Calculated properties

| compound | symmetry | case | functional | remark | result |
|---|---|---|---|---|---|
| aqueous cleavage of the Sn-O bond of Sn(OH)3-OGa(OH)2(H2O) (a cluster model of an oxide of In, Ga, Zn or Sn, such as IGZO or ITO) by HCl | - | with 3 extra explicit solvent waters and 1 molar etchant (already assembled), an alternative to the lowest-lying pathway found, new ligand first attaches to the metal center | ωB97M-V/C-PCM//B3LYP-D4 | this method missed its lab check; the metal has fewer neighbors than in many solids, so may react far more easily than its film; the metal may hold too few waters; ωB97M-V's barriers on metals are below measured ones; forms with a further bridge, which can be much lower, were left out | overall free-energy barrier ΔG‡ (25 °C, largest climb from the reactants or any earlier minimum) 58.9 kJ/mol |
| MgCl2 bulk | R-3m | etch reaction MgCl2(s) + 2 C2H6(g) → Mg(C2H5)2(g) + 2 HCl(g) | ωB97M-V//r²SCAN+rVV10 | only r2SCAN+rVV10 has a lab check's verdict | overall reaction energy, normalized per atom removed 7.59 eV |
| zinc-blende AlAs | F-43m | C on As's site, charge -1, no free-carrier scattering, 1e20 defects/cm³ | PBEsol (partly with r²SCAN force constants) + T-matrix and Boltzmann transport | the same calculation in r2SCAN missed its lab check on dopants that give free carriers | mean phonon-defect scattering rate at 0.5 THz (mass perturbation only) 0.013 ns⁻¹; mean phonon-defect scattering rate at 1 THz (mass perturbation only) 0.22 ns⁻¹; mean phonon-defect scattering rate at 1.5 THz (mass perturbation only) 1.2 ns⁻¹; mean phonon-defect scattering rate at 2 THz (mass perturbation only) 4.6 ns⁻¹; mean phonon-defect scattering rate at 3 THz (mass perturbation only) 37 ns⁻¹; mean phonon-defect scattering rate at 4 THz (mass perturbation only) 84 ns⁻¹ |
| bare W(110) | - | trichloro(cyclopentadienyl)hafnium adsorbed on a full inhibitor layer of (dimethylamino)trimethylsilane (bound by SiMe3(NMe2) → SiC5H14N* + ½ H2; 2.0 per nm²), less one molecule per cell,, 1.48 nm² cell, gas at 10 Pa | transition-state theory on optB88-vdW//r²SCAN+rVV10 | not checked against measurements; with estimated vibrations | log10(equilibrium coverage) of the molecularly adsorbed species at 250 °C, as a fraction of sites and with reactions neglected 0.0 |
| a free-standing (001) film of 6 cation layers cut from anatase (I41/amd) TiO2 | - | 2×2 cell, with 1 × (O replaced by 2 Cl) on each face per 57 Å² cell | r²SCAN+rVV10 | not checked against measurements; the k-mesh can miss a band edge | IP (average of both sides) 7.47 eV; electron affinity referenced to the mean vacuum level of the two surfaces 5.94 eV; calculated energy band gap (counting any surface states) 1.54 eV |
| dissociation of adsorbed RuCl2 into adsorbed RuCl and Cl on Ru(0001) | - | - | harmonic transition-state theory on optB88-vdW//rev-vdW-DF2 | the same calculation in rev-vdW-DF2 missed its lab check on barriers | base-10 logarithm of the forward reaction rate constant in s⁻¹ at 200 °C 9.2; base-10 logarithm of the forward reaction rate constant in s⁻¹ at 300 °C 9.8; base-10 logarithm of the forward reaction rate constant in s⁻¹ at 400 °C 10.2; log10 of the reverse rate constant in s⁻¹ at 300 °C, per site at unit coverages 7.0 |
| 4H-silicon carbide | - | H at an interstitial site neighboring a C-on-Si antisite, at the k site of Si, total magnetic moment 1 μ_B for q = 0 and 0 μ_B for q = -1 | r²SCAN + one-dimensional multiphonon theory with HSE06 coupling | other routes probably dominate; depends on where the coupling is taken; such values missed their lab check badly, and real capture can be far faster | hole-capture cross section of the -1 charge state at 300 K, direct multiphonon process 2.9e-20 cm² |
| Br adatom on a freestanding 2H-WSe2 monolayer | - | - | rev-vdW-DF2 | not checked against measurements | binding energy of the free neutral atom to the sheet (positive if bound) 0.93 eV |
| amorphous In-Ga-O with In:Ga = 1:2 | - | In atom (bonded to 5 O; to 6 O without the defect; 2.43 Å from the defect) at an O vacancy (charge 0; the missing O was bonded to 2 In and 1 Ga; nearest metals Ga at 1.6 Å, In at 1.9 Å, In at 2.4 Å, Ga at 3.0 Å and Ga at 3.4 Å) | HSE06 on r²SCAN geometries | such values missed their lab check, which had only other elements; a learned potential made the glass | ¹¹⁵In NMR quadrupolar coupling parameter C_Q -139 MHz |
| amorphous In-Ga-Zn-O (In:Ga:Zn = 4:1:1) | - | In atom (neighbours O at 2.06, 2.10, 2.10, 2.11 and 2.45 Å; nearest metal Ga at 3.01 Å; 2.39 Å from the defect) at an O vacancy (charge +2; the missing O was bonded to 3 In and 1 Ga; nearest metals In at 2.2 Å, In at 2.3 Å, In at 2.4 Å, Ga at 2.4 Å and In at 3.1 Å) | LAK on r²SCAN geometries | such values missed their lab check, which had only other elements; a learned potential made the glass | ¹¹⁵In NMR quadrupolar coupling parameter C_Q 222 MHz; electric field gradient asymmetry parameter 0.47 |
| bare amorphous InGaZnO4 | - | C atom (bonded to 2 F and C, and to O of the surface; one of 2 alike) of intact adsorbed hexafluorobutadiene, coverage 0.86 per nm² | PBEsol ΔSCF on r²SCAN+rVV10 geometries | its lab check passed, but had no case like this; one small patch, and a learned potential made the glass; a bond of the surface opens | E_B(C 1s) (adsorbate-free surface E_vac = 0, calibrated to one experimental line) 296.01 eV |
| gaseous i-C3F7 | - | name: heptafluoroisopropyl radical | binary-encounter-Bethe (BEB) theory on Hartree-Fock orbitals with an ωB97M-V threshold | not checked against measurements | electron energy at the ionization cross section maximum 127 eV |
| gas-phase dissociation Fe(chd)(CO)2 → Fe(CO)2 + chd | - | chd: 1,3-cyclohexadiene | ωB97M-V//ωB97X-D3(BJ) | not checked against measurements; a ground state's spin is unsure | bond dissociation energy at 0 K 1.74 eV |
| t-ZrO2:Gd (P42/nmc) with 6.25% Gd on the cation sublattice and 1.56% charge-compensating V_O on the O sublattice | - | +2% biaxial strain relative to the polar phase's (001) plane, lowest-energy orientation for this phase, one Zr30Gd2O63 SQS cell | DFT (PBEsol) | the same calculation in r2SCAN+rVV10 missed its lab check; the tetragonal cell is distorted, and is tetragonal only on average | energy difference from the polar Pca2_1 film, E − E_film(Pca2_1) 1.2 meV per formula unit |
| beta-gallium(III) oxide | No. 12 | vacant O site neighboring Mg replacing Ga, charge 0, spin 1/2, on the O site with 3 Ga at a mean 1.91 Å and the Ga site with 6 O at a mean 2.00 Å, about C1 symmetry, nucleus: O with 3 Ga at 1.84 to 1.95 Å, 1.85 Å from the atom with the most spin | r²SCAN on HSE06 geometries | this charge is never the stable one; in a test radical the isotropic part was over 25% off the all-electron value | ¹⁷O isotropic hyperfine coupling constant -51.6 MHz; A_dip(¹⁷O) (A∥ = A_iso + 2A_dip) -10.7 MHz |
| Si | Fd-3m | interstitial Cu at the perfect screw dislocation, Burgers vector 1/2⟨110⟩, line along ⟨110⟩, core structure: glide set, reconstructed with a double period, one defect per 15.4 Å of line | dielectric-dependent r²SCAN hybrid on r²SCAN geometries | the same calculation in r2SCAN missed its lab check; the clean core has a lower form, which was corrected for | E_b to the dislocation (q = +1, E_b > 0 attractive) 0.53 eV |
| Ir thermal ALD on Ir(111) with IrF6 as the precursor and B2H6 as the co-reactant | - | doses: 10 Pa for 2 s then 100 Pa for 10 s, with 5 s purges | a mean-field microkinetic model on optB88-vdW//rev-vdW-DF2 (worse than guessing on published processes) | this model missed its lab check; saturation is unsure, as dense layers rebuild the surface; self-limited growth | net Ir GPC at 300 °C 0.18 atoms/nm²; net Ir GPC at 400 °C 2.5 atoms/nm² |
| the gas-phase reaction WF4 → WF3 + F | - | - | optB88-vdW//PBE0-D3(BJ) | - | reaction enthalpy at 298 K 563.3 kJ/mol |
| bare TiSi2(001) in the C54 phase | - | reaction HfCp2Me2 → Hf(C5H5)2Me* + Me* (with further changes of bonds; HfCp2Me2 = bis(cyclopentadienyl)dimethylhafnium), 10 Pa gas pressure, 1.57 nm² cell | transition-state theory on optB88-vdW//r²SCAN+rVV10 | r2SCAN+rVV10 missed its lab check on sticking probabilities; a lower path may exist; a lower, reacted state exists; the slab has a lower form; with estimated vibrations | log k (base 10, k in s⁻¹) for the surface reaction from the adsorbed state at 250 °C 4.5 |
| reaction cyclo[CH2CH2CH2CH2CH2]* → cyclo[CH2CH2CH2CH2CH]* + H* on Al-terminated Al3Ti(110) | - | - | optB88-vdW//rev-vdW-DF2 | the same calculation in rev-vdW-DF2 missed its lab check | forward barrier E_a,fwd, referenced to the adsorbed reactant 1.56 eV; transition-state energy relative to the gas-phase reactant 1.09 eV |
| the gas-phase ion-pair formation e⁻ + toluene → Ph⁺ + CH3⁻ + e⁻ | - | - | PBE0-D3(BJ)//ωB97X-D3(BJ) | not checked against measurements | thermodynamic threshold (T = 0 K) 12.62 eV |
| methylated amorphous SiO2 (a model of SiOCH), with 2.8 Si-CH3 and 1.4 OH per nm² | - | reaction O-H* + AsH3 → O-AsH2* + H2, 1.45 nm² cell | ωB97M-V//r²SCAN+rVV10 | r2SCAN+rVV10 missed its lab check on barriers; one patch of a glass that a learned potential made; the slab may have a lower form | activation energy E_a referenced to the adsorbed state 2.87 eV; TS energy relative to separated reactants 2.48 eV |
| single adatom of Ag on a one-layer-thick MoS2 sheet | - | - | HSE06+D3(BJ)//r²SCAN+rVV10 | the same calculation in r2SCAN+rVV10 missed its lab check on metal adatoms | adatom adsorption energy E_ads (gas-phase atom as zero, negative if bound) -0.851 eV |
| gas-phase reaction InMe2(NEtMe) → InMe(NEtMe) + Me | - | - | a collision-limit estimate on PBE0-D3(BJ) | not checked against measurements | log10 of the upper limit to the high-pressure-limit rate constant (s⁻¹) at 200 °C -10.5; log10 of the upper limit to the high-pressure-limit rate constant (s⁻¹) at 300 °C -5.6; log10 of the upper limit to the high-pressure-limit rate constant (s⁻¹) at 400 °C -2.1 |